Task: estimate the r2SCAN meta-GGA result for an O atom (bonded to 2 In and 2 Zn at 2.02 to 2.20 Å) in amorphous InGaZnO4 (cooled at 3 K/ps) (defect-free, quenched sample 3) (remark: such values missed their lab check; a learned potential made the glass).
Answer: C_Q (e²qQ/h) of ¹⁷O 1.43 MHz and quadrupole asymmetry parameter η 0.51

Q: What does HSE06 on r2SCAN geometries give for an O atom (bonded to 3 In and 1 Zn; 3.48 Å from the defect) at an O vacancy holding one H (charge +1; as H on metal; the missing O was bonded to 2 In and 1 Zn; nearest metals In at 2.1 Å, In at 2.1 Å, Zn at 2.2 Å, In at 3.2 Å and Zn at 3.2 Å) in amorphous indium gallium zinc oxide with an atomic ratio of In:Ga:Zn = 5:1:3 (remark: such values missed their lab check; a learned potential made the glass)?
A: The C_Q (e²qQ/h) of ¹⁷O is -1.09 MHz.

Q: What does r2SCAN meta-GGA give for an O atom (neighbours Ga at 1.84 Å (which has 4 O), Zn at 1.95 Å (4 O), Ga at 1.96 Å (5 O); 2.96 Å from the defect) at an O vacancy (charge 0; the missing O was bonded to 1 In, 1 Ga and 2 Zn; nearest metals In at 1.4 Å, Zn at 1.8 Å, Zn at 2.6 Å, Ga at 3.0 Å and Ga at 3.6 Å) in amorphous indium gallium zinc oxide with an atomic ratio of In:Ga:Zn = 3:1:2 (remark: such values missed their lab check; a learned potential made the glass)?
A: The C_Q (e²qQ/h) of ¹⁷O is 6.06 MHz and the quadrupole asymmetry parameter η is 0.53.

Task: estimate the r2SCAN meta-GGA result for an O atom (bonded to 1 In and 2 Ga; 3.41 Å from the defect) at an O vacancy holding one H (charge -1; as H on metal; the missing O was bonded to 1 In, 2 Ga and 1 Zn; nearest metals Zn at 1.8 Å, In at 2.2 Å, Ga at 2.4 Å, Ga at 3.1 Å and Zn at 3.4 Å) in amorphous indium gallium zinc oxide with an atomic ratio of In:Ga:Zn = 1:2:1 (remark: such values missed their lab check; a learned potential made the glass; it may ionize in a larger cell; metals trap two of the electrons, and in HSE06 such forms are almost never as stable as charge +1).
Answer: C_Q (e²qQ/h) of ¹⁷O 5.11 MHz and quadrupole asymmetry parameter η 0.47

Q: What does LAK on r2SCAN geometries give for an O atom (bonded to 2 Ga and 1 Zn at 1.83 to 1.98 Å) in amorphous indium gallium zinc oxide with an atomic ratio of In:Ga:Zn = 1:3:2 (defect-free, quenched sample 5) (remark: such values missed their lab check; a learned potential made the glass)?
A: The C_Q (e²qQ/h) of ¹⁷O is 4.71 MHz.

Task: estimate the HSE06 on r2SCAN geometries result for an O atom (bonded to 1 In, 1 Ga and 1 Zn; 3.62 Å from the defect) at interstitial H (charge -1; as a hydroxyl; nearest metals Ga at 2.4 Å, Zn at 2.6 Å, In at 2.7 Å, In at 2.7 Å and Zn at 3.0 Å) in amorphous In-Ga-Zn oxide (In:Ga:Zn = 1:3:6) (remark: such values missed their lab check; a learned potential made the glass; metals trap two of the electrons, and in HSE06 such forms are almost never as stable as charge +1).
Answer: C_Q (e²qQ/h) of ¹⁷O 3.76 MHz

Task: estimate the r2SCAN meta-GGA result for an O atom (bonded to 2 In, 1 Ga and 1 Zn; to 1 In, 1 Ga and 2 Zn without the defect; 3.28 Å from the defect) at interstitial H (charge -1; as a hydroxyl; nearest metals Ga at 2.4 Å, Zn at 2.4 Å, Zn at 2.6 Å, Zn at 2.7 Å and Zn at 2.9 Å) in amorphous In-Ga-Zn oxide (In:Ga:Zn = 2:1:2) (remark: such values missed their lab check; a learned potential made the glass; metals trap two of the electrons, and in HSE06 such forms are almost never as stable as charge +1; includes a lasting rearrangement of the glass).
Answer: C_Q (e²qQ/h) of ¹⁷O 3.43 MHz and quadrupole asymmetry parameter η 0.29

Q: What does LAK on r2SCAN geometries give for an O atom (bonded to 1 In and 2 Ga at 1.87 to 2.26 Å) in amorphous indium gallium zinc oxide with an atomic ratio of In:Ga:Zn = 1:1:2 (defect-free, quenched sample 1) (remark: such values missed their lab check; a learned potential made the glass)?
A: The C_Q (e²qQ/h) of ¹⁷O is -3.83 MHz.

Task: estimate the HSE06 on r2SCAN geometries result for an O atom (bonded to 3 In; 3.83 Å from the defect) at an O vacancy holding two H (charge 0; as two H on metals; the missing O was bonded to 3 In; nearest metals In at 1.7 Å, In at 2.3 Å, In at 2.3 Å, In at 3.1 Å and In at 3.6 Å) in amorphous indium gallium zinc oxide with an atomic ratio of In:Ga:Zn = 10:1:1 (remark: such values missed their lab check; a learned potential made the glass).
Answer: C_Q (e²qQ/h) of ¹⁷O 4.68 MHz

Q: What does r2SCAN meta-GGA give for an O atom (of a hydroxyl; neighbours Zn at 2.00 Å (which has 5 O), In at 2.18 Å (6 O), In at 2.25 Å (6 O); H at 1.007 Å; 1.01 Å from the defect) at interstitial H (charge +1; as a hydroxyl; nearest metals Ga at 2.4 Å, In at 2.5 Å, Zn at 2.6 Å, In at 2.6 Å and Zn at 3.0 Å) in amorphous In-Ga-Zn oxide (In:Ga:Zn = 2:1:1) (remark: such values missed their lab check; a learned potential made the glass)?
A: The C_Q (e²qQ/h) of ¹⁷O is -3.93 MHz and the quadrupole asymmetry parameter η is 0.36.

Q: What does r2SCAN with semicore states give for an O atom (bonded to 2 In and 1 Ga at 1.84 to 2.13 Å) in amorphous indium gallium zinc oxide with an atomic ratio of In:Ga:Zn = 4:2:3 (defect-free, quenched sample 2) (remark: such values missed their lab check; a learned potential made the glass)?
A: The C_Q (e²qQ/h) of ¹⁷O is 4.76 MHz.

Q: What does r2SCAN with semicore states give for an O atom (bonded to 1 In and 3 Zn at 2.00 to 2.12 Å) in amorphous In-Zn-O with In:Zn = 1:3 (defect-free, quenched sample 4) (remark: such values missed their lab check; a learned potential made the glass; the sign means little, as η is near 1)?
A: The C_Q (e²qQ/h) of ¹⁷O is 1.34 MHz.

Q: What does HSE06 on r2SCAN geometries give for an O atom (bonded to 1 In and 2 Ga; 3.04 Å from the defect) at an O vacancy holding one H (charge +1; as H on metal; the missing O was bonded to 2 In and 1 Ga; nearest metals In at 1.9 Å, In at 2.1 Å, Ga at 2.6 Å, Ga at 3.1 Å and Ga at 3.3 Å) in amorphous In-Ga-O with In:Ga = 2:1 (remark: such values missed their lab check; a learned potential made the glass)?
A: The C_Q (e²qQ/h) of ¹⁷O is 5.55 MHz.

Task: estimate the LAK on r2SCAN geometries result for an O atom (bonded to 4 In; 2.91 Å from the defect) at an O vacancy holding one H (charge +1; as H on metal; the missing O was bonded to 1 In and 3 Zn; nearest metals Zn at 2.0 Å, Zn at 2.1 Å, Zn at 2.4 Å, In at 2.5 Å and In at 3.0 Å) in amorphous indium gallium zinc oxide with an atomic ratio of In:Ga:Zn = 3:1:1 (remark: such values missed their lab check; a learned potential made the glass).
Answer: C_Q (e²qQ/h) of ¹⁷O 2.97 MHz

Task: estimate the HSE06 on r2SCAN geometries result for an O atom (bonded to 3 In and 1 Zn; to 2 In and 1 Zn without the defect; 3.26 Å from the defect) at an O vacancy (charge +2; the missing O was bonded to 4 In; nearest metals In at 1.8 Å, In at 2.3 Å, In at 2.7 Å, In at 2.7 Å and In at 3.4 Å) in amorphous In-Zn-O with In:Zn = 1:1 (remark: such values missed their lab check; a learned potential made the glass; the structure isn't a minimum in HSE06; includes a lasting rearrangement of the glass).
Answer: C_Q (e²qQ/h) of ¹⁷O 1.48 MHz

Task: estimate the HSE06 on r2SCAN geometries result for an O atom (bonded to 1 In, 1 Ga and 1 Zn; 3.79 Å from the defect) at interstitial H (charge -1; as H on metal; nearest metals Ga at 1.7 Å, Zn at 2.0 Å, Zn at 2.4 Å, Zn at 2.8 Å and Zn at 3.2 Å) in amorphous indium gallium zinc oxide with an atomic ratio of In:Ga:Zn = 2:1:3 (remark: such values missed their lab check; a learned potential made the glass; usually not the lowest form at this charge; the sign means little, as η is near 1).
Answer: C_Q (e²qQ/h) of ¹⁷O -3.69 MHz